Calculated properties

Q: What does r2SCAN+rVV10 give for RuO4 adsorbed on a full inhibitor layer of 1,3-dimethylimidazol-2-ylidene (bound by IMe → C5H7N2* + ½ H2; 3.4 per nm²), less one molecule per cell, on bare (111) face of copper (A = 1.48 nm² per cell) (remark: not checked against measurements; the inhibitors move aside, over an unknown barrier)?
A: The energy of molecular adsorption, with negative values meaning bound is -4.15 eV.

Q: What does rev-vdW-DF2 give for the reaction cyclo[CH(SiH2)CHCHCHCH]* → cyclo[CH(SiH)CHCHCHCH]* + H* on Si-terminated C54-TiSi2(111)?
A: The Si-H separation at the saddle point for the dissociating bond is 2.20 angstrom, the ν_imag of the transition state (magnitude, slab frozen) is 79 1/cm, the net charge on the adsorbate at the saddle point (Bader partitioning) is -0.62 e and the ZPVE correction to the forward barrier height is -0.06 eV.

Q: What does hybrid DFT (HSE06) give for tetragonal (P42/nmc) HfO2 with La on 3.12% of the cation sites, Al on 3.12% of the cation sites and compensating vacancies on 1.56% of the O sites (stress-free, one quasi-random Hf30LaAlO63 cell) (remark: the same calculation in r2SCAN+rVV10 missed its lab check; the tetragonal cell is distorted, and is tetragonal only on average)?
A: The mean static relative permittivity at constant strain is 27.4, the smallest eigenvalue of the static εr tensor at zero strain change is 23.8, the intermediate principal static κ at fixed strain is 25.4 and the highest principal component of the static clamped-strain permittivity is 33.1.

Q: What does LAK on r2SCAN geometries give for an O atom (bonded to 1 In, 1 Ga and 1 Zn at 1.81 to 2.08 Å) in amorphous indium gallium zinc oxide with an atomic ratio of In:Ga:Zn = 2:1:2 (defect-free quenched configuration #2) (remark: such values missed their lab check; a learned potential made the glass)?
A: The ¹⁷O quadrupolar coupling constant C_Q is 3.73 MHz.